Calculated properties

[PBEsol+D3(BJ)] Sr2Ca2Zn2BiAs3 [Cm] (remark: doubtful: it includes the strain energy of another functional's geometry): ΔE_mix vs. Cmc21 SrCaZnAs2 and Cmc21 SrCaZnBi2 = 11.11 meV atom⁻¹